Calculated properties

Calculations on GaAlNP (space group R3m) (at 4 gigapascals) with DFT-PBEsol yield a lowest optical phonon at the zone centre (negative if imaginary) of 112.4 cm⁻¹.
With DFT (r2SCAN), we obtain for Sn2PbSi (space group P-6m2) a lowest optical phonon at the zone centre (negative if imaginary) of 20.37 cm⁻¹.